Ga$_3$Hf$_5$ (P6$_3$/mcm), neutral gallium vacancy defect, 32-atom cell by PBE -> electronic density of states near the Fermi level (within about 0.4 eV) 0.831 states/eV per atom